Simulation summary

1. CaMgSi₂O₆ with an amorphous structure, reaction Mg-O + NH3 → Mg-NH2 + H-O of one molecule with one Mg-O bond, at one 1.97 Å bond picked for a low product, with the attacked Mg bonded to 4 O, and the leaving O to 1 Si and 2 Mg at angles of 112° and 125° to the bond, in the product: r2SCAN+rVV10 (remark: a learned potential made the glass; other bonds change too; the attacked bond doesn't fully break) leaving-group distance d(Mg–O_lg) at the attacked Mg 2.05 Å, distance of the molecule's nitrogen atom from the attacked magnesium atom 2.11 Å, distance between the N of the molecule and the transferred H 3.70 Å, d(O_leaving–H_transferred) 0.98 Å